First-principles data

gallium arsenide (F-43m, no. 216), Li_i at the As core of the full 60° dislocation, Burgers vector 1/2⟨110⟩, line along ⟨110⟩, glide plane (111), core structure: glide set, with a 5/7 ring and a single period, one defect per 16.0 Å of line by r2SCAN (remark: this method missed its lab check in Si; includes the potential of a charged line, which depends on the cell) => Eb to the dislocation (Eb > 0 attractive), EF − E_VBM = 0.16 eV 0.65 eV, Eb to the dislocation (Eb > 0 attractive), EF − E_VBM = 0.72 eV 0.65 eV
Cl_O in a-InGaZnO4 (cooling rate 3 K/ps) by r2SCAN (remark: a learned potential made the glass; not checked against measurements; a lower hop is often missed; one hop doesn't show how mobile it is; the sites that gave a value needn't be typical) => σ_site of the lowest single-jump barrier for Cl migration, charge +1 0.85 eV
rutile (titanium dioxide), Ti-site W, spin state with total moment 1 μB for defect charge +1 and 2 μB for defect charge 0 by HSE06 (remark: depends on the cell's size; the host also self-traps holes; from an extrapolated curve; such barriers missed their lab check, and real ones can be far lower) => classical activation energy for hole capture at charge 0, from the CC diagram 1.32 eV, Marcus-theory energy barrier to hole capture, initial charge 0 1.36 eV
[LaF2(OH)(H2O)5] dissolved in water, distorted square antiprismatic, singlet by B3LYP-D4/C-PCM with no outer waters => bond length r(O-H) at the H bearing the most positive charge 0.970 Å, vibrational zero-point energy 345.6 kJ/mol, CN(La) 8
titanium-doped Hf0.5Zr0.5O2 in the polar Pca2_1 phase, Ti on 12.5% of cation sites, (001) film, 0% biaxial strain, Hf14Zr14Ti4O64 SQS cell, homogeneous polarization switching via Pbcm with O crossing the cation planes by HSE06 on r2SCAN+rVV10 geometries => calculated energy band gap (at the transition state) 4.63 eV
OH-covered a-SiO2 with 4.1 OH sites per nm², reaction O-H* + O-Ti(C5H5)(NMe2)2* → (O)2Ti(C5H5)(NMe2)* + HNMe2 (later ligand exchange; following O-H* + TiCp(NMe2)3 → O-Ti(C5H5)(NMe2)2* + HNMe2; the grafted Ti is bonded to one O of the surface), computational cell spanning 1.45 nm^2 by transition-state theory on HSE06-D3(BJ)//r2SCAN+rVV10 with a ωB97M-V cluster correction (remark: r2SCAN+rVV10 missed its lab check on barriers; one patch of a glass that a learned potential made) => log10 of the barrier-crossing rate constant (k in s⁻¹) at 100 °C 9.0, log10 of the barrier-crossing rate constant (k in s⁻¹) at 200 °C 9.8, log10 of the barrier-crossing rate constant (k in s⁻¹) at 300 °C 10.3, log10 of the barrier-crossing rate constant (k in s⁻¹) at 400 °C 10.6
a-GeO2, reaction Ge-O + CH3OH → Ge-OCH3 + H-O of one molecule with one Ge-O bond, attack on Ge bonded to 4 O, cleaving one 1.77 Å bond to O that bridges 2 Ge at 111°, site chosen for low product energy by PBE0-D3(BJ) on r2SCAN+rVV10 geometries (remark: a learned potential made the glass) => calculated band gap Eg at Γ of the pristine host (no molecule present) 6.01 eV, calculated cell bandgap at the Γ point with the molecule adjacent, prior to reaction 5.72 eV
amorphous InGaZnO_x (In/Ga/Zn molar ratio 10/1/1), In atom (bonded to 5 O at 2.08 to 2.15 Å), quenched, defect-free, sample ID 5 by r2SCAN with semicore states (remark: such values missed their lab check, which had only other elements; a learned potential made the glass) => nuclear quadrupole interaction constant C_Q(¹¹⁵In) 185 MHz
NiI2 surface species on NiSi(010) with Ni and Si in the outermost layer (axis lengths b < a < c) by rev-vdW-DF2 => ZPE change on adsorption 0.03 eV, net Bader charge of the adsorbate -0.63 e, ΔΦ_ads at an area of 1.16 nm² per adsorbate -0.10 eV, largest harmonic frequency of the adsorbed species 234 cm-1
dititanium nitride (P42/mnm, no. 136), interstitial Rh by PBEsol on r2SCAN geometries (remark: not checked against measurements) => dissolution energy of Rh, referenced to bulk Rh 3.66 eV
the reaction CH3CC* → CH2CC* + H* on Al/Cu-terminated θ-CuAl2(101) by optB88-vdW//rev-vdW-DF2 (remark: the same calculation in rev-vdW-DF2 missed its lab check) => barrier height from the adsorbed reactant to the transition state 1.23 eV
SiO2/4H-SiC(11-20) interface, O atom (bonded to 2 Si at 1.58 to 1.59 Å with an angle of 161°; 4.7 Å from the defect's centre; 4.9 Å into the amorphous SiO2 from the interface) at an O vacancy (charge 0; 2.0 Å into the amorphous SiO2 from the interface) in a stack by r2SCAN ΔSCF on HSE06 geometries (remark: atoms' shifts narrowly missed their lab check; one small model of the interface) => O 1s core-level shift (CLS) referenced to the same atom in the defect-free cell 0.02 eV
amorphous gallium-zinc oxide (1:1 Ga:Zn), Zn atom (bonded to 4 O at 1.93 to 2.14 Å), quenched, defect-free, sample ID 7 by LAK on r2SCAN geometries (remark: such values missed their lab check; a learned potential made the glass) => ⁶⁷Zn NQCC (C_Q) 28.6 MHz
gaseous InMe2(CF3), name: dimethyl(trifluoromethyl)indium by binary-encounter-Bethe (BEB) theory on G0W0 levels//ωB97X-D3(BJ) (remark: not checked against measurements) => rate coefficient for ionization by electron impact (Maxwell–Boltzmann distribution, k_BT_e = 2 eV) 2.3e-16 m³/s, rate coefficient for ionization by electron impact (Maxwell–Boltzmann distribution, k_BT_e = 3 eV) 2.1e-15 m³/s, rate coefficient for ionization by electron impact (Maxwell–Boltzmann distribution, k_BT_e = 5 eV) 1.5e-14 m³/s, rate coefficient for ionization by electron impact (Maxwell–Boltzmann distribution, k_BT_e = 10 eV) 8.9e-14 m³/s
monoclinic HfO2 (P21/c), Ba on Hf's site next to interstitial H, net spin 1 μB at charge 0 and 0 μB at charge -1, in a metastable form at charge -1 by DD-r2SCAN (remark: one charge is never the lowest (negative U); the host also self-traps holes; such values missed their lab check) => vertical PL energy, valence band hole captured by the defect at q = -1 0.53 eV, E_opt (vertical), hole photoionization to the valence band from charge 0 3.55 eV
clean β-Si3N4(0001) surface, Ru atom (bonded to 7 C, and to N and Si of the surface) of intact adsorbed RuCp2, adsorbed at an areal density of 0.67/nm² by r2SCAN on r2SCAN+rVV10 geometries (remark: the surface is metastable, as it has a lower form; partly dissociated, with a bond stretched by over 18%; less sure, as electrons probably drifted into a level that the hole pulls down) => net Bader charge of the core-ionized ruthenium atom, core-hole charge included 0.11 e, increase in the adsorbate's Bader electron population with the core hole (an overestimate of the charge transfer) 0.56
product complex of the gas-phase ligand exchange Rh(acac)(cod) + SiH2I2 → Rh(cod)I + SiH2IOC(CH3)(CHC(CH3)(O)), singlet; acac: acetylacetonate, cod: 1,5-cyclooctadiene by ωB97X-D3(BJ) => entropy with respect to the infinitely separated reactants (298 K, 1 bar) -186.3 J/(mol K), d(Rh–I) of the additional bond between the reactants 2.68 Å, Mayer bond order of the additional Rh–I bond between the two reactants 0.54, overall charge on the first reactant's atoms by Hirshfeld (stockholder) partitioning 0.24 e
monoclinic zirconia (P21/c, no. 14), Zr-site Pt, net magnetization 1 μB (q = -1), 0 μB (q = -2), metastable geometry for q = -2 by HSE06 (remark: one charge is never the lowest (negative U)) => (-/2-) thermodynamic transition level above the valence band edge 3.78 eV, (-/2-) thermodynamic transition level below the conduction band edge 1.51 eV
polar o-HfO2 co-doped on the cation sublattice with Al (6.25%) and V (6.25%), cell relaxed to zero stress, single Hf28Al2V2O64 SQS, all units switched together via the tetragonal structure by r2SCAN+rVV10 (remark: not checked against measurements; the tetragonal structure is distorted) => energy barrier to polarisation reversal, ΔEb 27.4 meV per formula unit, energy offset of the reversed-polarization state from the starting state, without dopant migration 11.6 meV per formula unit, spontaneous polarisation along c, taken as half the switched charge 34.8 μC cm⁻²
N-terminated ε-TaN(10-11) with Cu in place of one N atom 4.8 Å below the surface by RPBE on rescaled rev-vdW-DF2 geometries (remark: the same calculation in rev-vdW-DF2 missed its lab check on pure metals) => substitution energy E_sub, Cu on N site, μ_Cu = μ(bulk Cu), μ_N = μ(NH3, gas) − 3/2 μ(H2) 6.03 eV
NaCl-type MgO supercell (16 f.u.) with 2 Al and 2 Li substituting for Mg, stress-free P4/mmm structure, most stable ordering found, pseudocubic frame with a ≤ b ≤ c by LDA (remark: the same calculation in PBEsol on the r2SCAN+rVV10 structure missed its lab check) => ε∞ along a 3.10, high-frequency dielectric constant along b 3.10, clamped-ion dielectric constant in the c direction 3.10
MgZn7Se8 (F-43m), interstitial C, an ordered alloy, with the pure elements as reservoirs by rev-vdW-DF2 with HSE06 band edges (remark: a lower state may be missing; not checked against measurements) => defect formation enthalpy with the Fermi energy at midgap 5.46 eV, most stable charge state with the Fermi level at midgap 1 e
α-Al2O3 (R-3c), vanadium (V, which isn't a vacancy) on Al's site, charge 0, spin 1, about C3 symmetry, nucleus: Al with 6 O at 1.85 to 1.97 Å, 2.81 Å from the atom with the most spin, mean of 3 alike by DD-PBE0 on HSE06 geometries (remark: the isotropic part lacks core polarization) => a_iso(²⁷Al) 2.43 MHz, ²⁷Al dipolar hyperfine coupling b (A∥ = a_iso + 2b) 0.87 MHz
iridium monosilicide (Pnma, no. 62), unsupported Ø 0.86 nm nanowire with [001] axial orientation, made, 26 atoms per unit cell, composition Ir13Si13, T = 300 K, transport along the wire axis by RPBE on rescaled r2SCAN geometries (remark: not checked against measurements) => ballistic conductance Gb 2.01 G₀, Sharvin conductance per unit area 0.260 ×10¹⁵ S/m², ballistic G/A as a fraction of the bulk value 0.800, σ/σ_bulk in the constant relaxation time approximation with τ = τ_bulk 0.572
adsorbate-free W(110) surface, ordered monolayer of the phosphonic acid C11H26NO3P (R-PO(OH)2 → RPO3H* + ½ H2, R = 11-aminoundecyl), packing density 3.54 molecules/nm², 1 per supercell by r2SCAN+rVV10 on rev-vdW-DF2 geometries (remark: this kind of calculation missed its lab check; such changes were mostly too negative) => ΔWF upon coating -2.80 eV
Al(C2H5)Cl* → AlCl* + C2H5* on Al-terminated NiAl(100) by rev-vdW-DF2 => Al-C bond length in the transition state (breaking bond) 3.03 Å, magnitude of the imaginary vibrational wavenumber at the saddle point, slab kept rigid 37 cm-1, Bader charge on the adsorbate in the transition state (net) -1.11 e, ΔE_ZPE‡ for the forward reaction -0.03 eV
germanium (Fd-3m, no. 227), ordered As-for-Ge substitution (1 per 16 Ge sites), charge-neutral Ge15As cell with F-43m symmetry, sheared on the (111) plane in the [11-2] direction, remaining stresses relaxed to zero by r2SCAN => shear force per unit deformed area at 21% shear strain 4.59 GPa, shear force per unit deformed area at 24.5% shear strain 5.04 GPa, shear force per unit deformed area at 28% shear strain 5.32 GPa, shear force per unit deformed area at 31.5% shear strain 5.41 GPa, shear force per unit deformed area at 33.2% shear strain 5.39 GPa, shear force per unit deformed area at 35% shear strain 5.44 GPa
nickel disilicide (Fm-3m, no. 225), Ni-site Re, chemical-potential range limited by precipitation of the pure elements or by vacancies forming spontaneously, without other compounds as competing phases by r2SCAN (remark: not checked against measurements) => solution energy of Re under Ni-rich conditions, relative to bulk Re -0.26 eV, solution energy of Re under Si-rich conditions, relative to bulk Re -0.59 eV
h-BN-like ZnS with 25% Ca substitution on the cation sublattice, layers constrained to be planar, fully relaxed, single Zn36Ca12S48 SQS by r2SCAN (remark: not checked against measurements) => lattice parameter a 4.139 Å, cell parameter c 5.827 Å
amorphous indium-gallium oxide (3:1 In:Ga), In atom (with a share of the trapped electrons; neighbours O at 2.11, 2.15, 2.15 and 2.21 Å; nearest metal In at 2.86 Å; 3.98 Å from the defect) at interstitial H (charge -1; as a hydroxyl; nearest metals In at 2.5 Å, In at 2.6 Å, In at 2.8 Å, In at 3.0 Å and In at 3.3 Å) by r2SCAN ΔSCF (remark: not checked against measurements; a learned potential made the glass; it may ionize in a larger cell; metals trap two of the electrons, and in HSE06 such forms are almost never as stable as charge +1; without the cell's charged background, about 0.2 eV higher per unit of positive charge) => XPS chemical shift ΔEb of the In 3d level relative to its mean in the defect-free film -0.24 eV
B diffusion along the Σ9 (114)[1-10] STGB in bcc Mo by r2SCAN (remark: this method missed its lab check) => energy difference between substitutional B and the most stable state of B there 1.30 eV, energy difference between interstitial B and the most stable state of B there 0.00 eV
gas-phase ligand-exchange reaction WF6 + Ga(CH3)3 → W(CH3)F5 + Ga(CH3)2F by transition-state theory with Eckart tunneling on ωB97M-V//ωB97X-D3(BJ) (ωB97X-V for some structures) (remark: not checked against measurements) => log10 of the bimolecular rate constant in cm³/(molecule·s) at 100 °C (high-pressure limit) -22.9, log10 of the bimolecular rate constant in cm³/(molecule·s) at 200 °C (high-pressure limit) -21.2, log10 of the bimolecular rate constant in cm³/(molecule·s) at 300 °C (high-pressure limit) -20.1, log10 of the bimolecular rate constant in cm³/(molecule·s) at 400 °C (high-pressure limit) -19.2